Crystal  System  Functional  Remark  ZPE(TS) − ZPE(initial state), H isotope [eV]  ZPE correction to the forward barrier (D) [eV]  Zero-point contribution to the barrier of the back reaction with hydrogen [eV]  Zero-point energy correction to the reverse barrier for deuterium [eV]  Change in reaction energy due to zero-point energy, for hydrogen [eV]  ΔE_ZPE (reaction, D) [eV]
O vacancy near the interface of HfO2/SiO2 on Si(001) (model 2)  0.5 Å into the Si from interface 1, the upper (001) face of Si against SiO2, total charge 0, reaction: Si-Si + H2O → Si-OH + H-Si  r2SCAN  one path at one site in one model; only H's modes are counted, with one too many at the saddle; not checked against measurements  -0.081  -0.057  0.023  0.017  -0.104  -0.074
dangling bond on a Si atom bound to one other Si and two O atoms in the vicinity of the SiO2 interface on (110) Si0.75Ge0.25 pseudomorphic to Si  1.4 Å into the amorphous SiO2 from interface 1, total charge 0, reaction: Si-H + HCl → Si-Cl + H2  r2SCAN  one path at one site in one model; the products have a lower arrangement; only H's modes are counted; not checked against measurements  -0.066  -0.047  -0.022  -0.016  -0.044  -0.031